DFT results

amorphous In-Ga-Zn oxide (In:Ga:Zn = 4:1:1), O atom (bonded to 4 In; 2.89 Å from the defect) at an O vacancy holding two H (charge 0; as two H on metals; the missing O was bonded to 3 In and 1 Zn; nearest metals In at 2.1 Å, In at 2.1 Å, In at 2.1 Å, In at 3.3 Å and In at 3.8 Å) | HSE06 on r2SCAN geometries (remark: such values missed their lab check; a learned potential made the glass; includes a lasting rearrangement of the glass) | quadrupole coupling C_Q of ¹⁷O: 1.86 MHz
InGaZnO4 (amorphous, quench rate = 270 K/ps), O atom (bonded to 2 Ga and 1 Zn; 2.67 Å from the defect) at an O vacancy holding one H (charge -1; as H on metal; the missing O was bonded to 1 In, 1 Ga and 2 Zn; nearest metals Ga at 1.9 Å, In at 2.2 Å, Zn at 2.2 Å, Zn at 2.7 Å and Zn at 3.6 Å) | LAK on r2SCAN geometries (remark: such values missed their lab check; a learned potential made the glass; it may ionize in a larger cell; metals trap two of the electrons, and in HSE06 such forms are almost never as stable as charge +1) | quadrupole coupling C_Q of ¹⁷O: 4.54 MHz
amorphous In-Ga-Zn oxide (In:Ga:Zn = 1:1:4), O atom (bonded to 1 In and 3 Zn; 3.22 Å from the defect) at interstitial H (charge +1; as a hydroxyl; nearest metals Ga at 2.5 Å, Zn at 2.5 Å, Zn at 2.5 Å, Zn at 2.6 Å and Zn at 2.9 Å) | r²SCAN (remark: such values missed their lab check; a learned potential made the glass) | quadrupole coupling C_Q of ¹⁷O: 2.07 MHz | field-gradient asymmetry η: 0.88
amorphous Ga2O3, O atom (bonded to 3 Ga; 3.98 Å from the defect) at an O vacancy (charge +2; the missing O was bonded to 3 Ga; nearest metals Ga at 2.2 Å, Ga at 2.3 Å, Ga at 2.7 Å, Ga at 3.3 Å and Ga at 3.8 Å) | LAK on r2SCAN geometries (remark: such values missed their lab check; a learned potential made the glass) | quadrupole coupling C_Q of ¹⁷O: 3.87 MHz
a-InGaZnO (In:Ga:Zn = 1:3:6), O atom (bonded to 1 In, 1 Ga and 2 Zn at 1.87 to 2.47 Å), defect-free, melt-quenched sample 1 | LAK on r2SCAN geometries (remark: such values missed their lab check; a learned potential made the glass; the sign means little, as η is near 1) | quadrupole coupling C_Q of ¹⁷O: 2.92 MHz
a-InGaZnO (In:Ga:Zn = 3:1:2), O atom (bonded to 4 In; 2.69 Å from the defect) at interstitial H (charge -1; as a hydroxyl; nearest metals Zn at 2.4 Å, Zn at 2.4 Å, In at 2.6 Å, In at 2.7 Å and In at 2.9 Å) | HSE06 on r2SCAN geometries (remark: such values missed their lab check; a learned potential made the glass; the structure isn't a minimum in HSE06; it may ionize in a larger cell; metals trap two of the electrons, and in HSE06 such forms are almost never as stable as charge +1; includes a lasting rearrangement of the glass) | quadrupole coupling C_Q of ¹⁷O: 3.01 MHz
amorphous In-Ga-Zn oxide (In:Ga:Zn = 5:1:3), O atom (bonded to 1 In, 1 Ga and 2 Zn; 3.58 Å from the defect) at an O vacancy (charge 0; the missing O was bonded to 1 Ga and 2 Zn; nearest metals Ga at 1.6 Å, Zn at 1.7 Å, Zn at 1.8 Å, In at 3.0 Å and Ga at 3.4 Å) | HSE06 on r2SCAN geometries (remark: such values missed their lab check; a learned potential made the glass) | quadrupole coupling C_Q of ¹⁷O: -4.39 MHz
amorphous In-Ga-Zn oxide (In:Ga:Zn = 1:1:2), O atom (bonded to 2 In, 1 Ga and 1 Zn; 3.99 Å from the defect) at an O vacancy (charge +2; the missing O was bonded to 1 In, 1 Ga and 2 Zn; nearest metals Zn at 2.4 Å, In at 2.4 Å, Zn at 2.6 Å, Ga at 2.8 Å and Ga at 3.6 Å) | LAK on r2SCAN geometries (remark: such values missed their lab check; a learned potential made the glass; includes a lasting rearrangement of the glass) | quadrupole coupling C_Q of ¹⁷O: 2.41 MHz
a-InGaZnO (In:Ga:Zn = 2:1:1), O atom (bonded to 2 In and 1 Ga; 3.58 Å from the defect) at an O vacancy holding one H (charge +1; as H on metal; the missing O was bonded to 2 In and 1 Ga; nearest metals In at 2.1 Å, In at 2.1 Å, Ga at 2.8 Å, Zn at 3.7 Å and Ga at 3.9 Å) | r²SCAN (remark: such values missed their lab check; a learned potential made the glass; includes a lasting rearrangement of the glass) | quadrupole coupling C_Q of ¹⁷O: 5.60 MHz | field-gradient asymmetry η: 0.42
a-InZnO (In:Zn = 1:3), O atom (bonded to 4 Zn; 4.00 Å from the defect) at interstitial H (charge +1; as a hydroxyl; nearest metals Zn at 2.4 Å, Zn at 2.5 Å, Zn at 2.6 Å, In at 2.7 Å and Zn at 2.8 Å) | LAK on r2SCAN geometries (remark: such values missed their lab check; a learned potential made the glass; includes a lasting rearrangement of the glass) | quadrupole coupling C_Q of ¹⁷O: 2.78 MHz
a-InZnO (In:Zn = 1:1), O atom (bonded to 1 In and 3 Zn; 2.85 Å from the defect) at an O vacancy (charge 0; the missing O was bonded to 2 In and 2 Zn; nearest metals Zn at 1.6 Å, In at 2.0 Å, Zn at 2.1 Å, In at 2.3 Å and Zn at 3.4 Å) | r²SCAN (remark: such values missed their lab check; a learned potential made the glass; it may ionize in a larger cell) | quadrupole coupling C_Q of ¹⁷O: 3.39 MHz | field-gradient asymmetry η: 0.19
am-In2O3, O atom (bonded to 3 In at 2.04 to 2.14 Å), defect-free, melt-quenched sample 3 | HSE06 on r2SCAN geometries (remark: such values missed their lab check; a learned potential made the glass) | quadrupole coupling C_Q of ¹⁷O: 5.34 MHz